Q: What does PBEsol give for the (0001) alpha-Ti₂O₃ surface (9.3 Å thick layer)?
A: The γ_surf is 1.85 J m-2.

Q: What does MACE-MPA-0 (machine-learned potential) give for the (112̄0) TaNbN surface (space group P3m1) (4.7 Å thick layer)?
A: The γ_surf is 2.38 J m-2.

Q: What does PBE+D3 give for the (111) surface of antifluorite K2Se (space group Fm-3m) (17.2 Å film) (remark: doubtful: it includes the strain energy of another functional's geometry)?
A: The γ_surf is 0.24 J m-2.

Task: estimate the optB88-vdW result for the (112̄0) CdSnPAs surface (space group R3m) (4.2 Å thick layer).
Answer: γ_surf 0.45 J m-2

Task: estimate the PBEsol result for the (11-20) surface of ZnGeN2 (space group R3m) (8.1 Å film) (remark: doubtful: it includes the strain energy of another functional's geometry).
Answer: γ_surf 1.32 J m-2

Task: estimate the revPBE+D3(BJ) result for the (110) surface of Sb2AsS2 (space group C2/m) (7.3 Å film) (remark: doubtful: it includes the strain energy of another functional's geometry).
Answer: γ_surf 0.90 J m-2

Q: What does r²SCAN give for the (100) LuZrSb surface (space group I4/mmm) (4.3 Å thick layer) (remark: doubtful: it includes the strain energy of another functional's geometry)?
A: The γ_surf is 1.42 J m-2.

Task: estimate the PBE result for the (001) rutile SnO₂ surface (space group P4₂/mnm) (6.5 Å thick layer).
Answer: γ_surf 1.64 J m-2

Task: estimate the PBEsol result for the (001) surface of MoP4 (space group C2/c) (8.1 Å film).
Answer: γ_surf 1.20 J m-2

Q: What does PBE give for the (10-10) surface of Cu2InAlO4 (space group P-3m1) (8.1 Å film)?
A: The γ_surf is 0.48 J m-2.

Task: estimate the LDA result for the (110) anatase HfO₂ surface (7.1 Å thick layer) (remark: doubtful: it includes the strain energy of another functional's geometry).
Answer: γ_surf 2.03 J m-2

Task: estimate the MEAM (force field) result for the (001) surface of bcc Fe (space group Im-3m) (9.8 Å film).
Answer: γ_surf 2.51 J m-2
In experiments on Fe (δ, Im-3m), the mean surface energy is 2.08 J/m² (at the melting point).

Q: What does LDA give for the (100) MnVO₄ surface (space group Cmmm) (12.6 Å thick layer) (remark: doubtful: it includes the strain energy of another functional's geometry)?
A: The γ_surf is 1.18 J m-2.

Q: What does LDA give for the (110) Fe₂PtPd surface (space group Pmmm) (8.7 Å thick layer) (remark: doubtful: it includes the strain energy of another functional's geometry)?
A: The γ_surf is 2.28 J m-2.

Q: What does PET-MAD-S 1.6 (machine-learned potential) give for the (110) HfZrCN surface (space group P4/mmm) (4.6 Å thick layer)?
A: The γ_surf is 1.80 J m-2.

Q: What does PBE give for the (110) PdPt₂Ni surface (space group Pmmm) (6.7 Å thick layer)?
A: The γ_surf is 1.52 J m-2.

Q: What does PBE give for the (110) surface of zinc-blende InSb (space group F-43m) (9.4 Å film)?
A: The γ_surf is 0.35 J m-2.

Task: estimate the MACE-MPA-0 (machine-learned potential) result for the (001) surface of Ru2Pt (space group Immm) (12.4 Å film).
Answer: γ_surf 3.15 J m-2

Task: estimate the WC result for the (010) MnP-type NiGe surface (6.9 Å thick layer) (remark: doubtful: it includes the strain energy of another functional's geometry).
Answer: γ_surf 1.82 J m-2

Q: What does WC give for the (0001) rhombohedral Bi surface (15.5 Å thick layer) (remark: doubtful: it includes the strain energy of another functional's geometry)?
A: The γ_surf is 0.32 J m-2.
In the lab, Bi (phase not stated) shows a mean surface energy of 0.501 J/m² (509 to 518 K).

Task: estimate the PBE result for the (100) surface of In2NAs (space group Pmn21) (5.8 Å film).
Answer: γ_surf 0.48 J m-2

Task: estimate the PET-MAD-S 1.6 (machine-learned potential) result for the (112̄0) CdCaAsCl surface (space group P6̄m2) (4.7 Å thick layer).
Answer: γ_surf 0.24 J m-2

Task: estimate the PBE result for the (001) gamma-SnF₂ surface (space group P4₁2₁2) (8.2 Å thick layer) (remark: doubtful: it includes the strain energy of another functional's geometry).
Answer: γ_surf 0.25 J m-2

Task: estimate the PBEsol result for the (101̄0) δ-AuSn surface (15.0 Å thick layer).
Answer: γ_surf 0.69 J m-2

Task: estimate the LDA+U result for the (111) Cu₂O surface (space group Pn3̄m) (7.4 Å thick layer) (remark: doubtful: it includes the strain energy of another functional's geometry).
Answer: γ_surf 1.08 J m-2

Q: What does PET-OMAD-S (machine-learned potential) give for the (010) TaNb₂P₃ surface (space group Cc) (7.0 Å thick layer)?
A: The γ_surf is 2.52 J m-2.

Task: estimate the PBEsol result for the (001) surface of Zn2Al3 (space group C2/m) (11.9 Å film).
Answer: γ_surf 1.09 J m-2

Task: estimate the PBE result for the (001) WMoSi₄ surface (space group I4₁/amd) (11.7 Å thick layer) (remark: doubtful: it includes the strain energy of another functional's geometry).
Answer: γ_surf 2.46 J m-2

Task: estimate the r²SCAN result for the (100) NaFeAs surface (space group P4/nmm) (5.9 Å thick layer) (remark: doubtful: it includes the strain energy of another functional's geometry).
Answer: γ_surf 1.06 J m-2

Task: estimate the PBEsol result for the (010) Pb₄SnSe₅ surface (space group R3̄m) (8.6 Å thick layer).
Answer: γ_surf 0.35 J m-2

Task: estimate the EAM (force field) result for the (111) surface of Ta (space group Im-3m) (8.5 Å film).
Answer: γ_surf 2.52 J m-2
In experiments on Ta (bcc, Im-3m), the mean surface energy is 2.8 J/m².

Q: What does LDA give for the (112̄0) NiCuAl₃ surface (space group P3m1) (4.1 Å thick layer) (remark: doubtful: it includes the strain energy of another functional's geometry)?
A: The γ_surf is 1.70 J m-2.